DFT results

At the DFT-r2SCAN level, cleavage on the (101) plane of TiAl3 (space group I4/mmm) (D022 structure, cut between atomic planes 0.87 Å apart, with Al outermost on both sides) (remark: r2SCAN probably overstates the clean faces' magnetism) shows a largest site magnetic moment with the two halves pulled rigidly apart by 1.4 Å of 0.58 Bohr magnetons, a largest site magnetic moment with the two halves pulled rigidly apart by 1.9 Å of 0.71 Bohr magnetons, a largest site magnetic moment with the two halves pulled rigidly apart by 2.6 Å of 0.75 Bohr magnetons, a largest site magnetic moment with the two halves pulled rigidly apart by 3.6 Å of 0.75 Bohr magnetons and a max. atomic magnetic moment (rigid cleavage, fully separated) of 0.76 Bohr magnetons.
According to PBEsol on rescaled r2SCAN geometries, a free-standing 2.95 nm thick (001) film of NbAs (space group I41md) (20 atomic layers, unlike faces with the top one Nb-terminated) has a maximum magnetic moment per atomic site of 0.77 Bohr magnetons, a minimum local magnetic moment (negative if antiparallel to the largest) of -0.02 Bohr magnetons and a Σμ_i over all atoms in the 20-atom cell of 0.78 Bohr magnetons.
According to RPBE on rescaled PBEsol geometries, an unsupported 2.98-nm-thick nanosheet with (10-10) faces, made of Co (space group P6_3/mmc) (atomic layers: 28, termination: Co (both surfaces), as-cut outer layer spacing: 0.71 Å) (remark: a lower magnetic state may have been missed) has a maximum magnetic moment per atomic site of 1.82 Bohr magnetons, a minimum local magnetic moment (negative if antiparallel to the largest) of 1.65 Bohr magnetons and a Σμ_i over all atoms in the 28-atom cell of 46.84 Bohr magnetons.
According to RPBE on rescaled r2SCAN geometries, a free-standing 1.54 nm diameter [110] nanowire of Nb (space group Im-3m) (48 atoms per repeat) (remark: functionals differ widely on its moments; its moments gain little, and may vanish with more k-points) has a maximum magnetic moment per atomic site of 0.00 Bohr magnetons.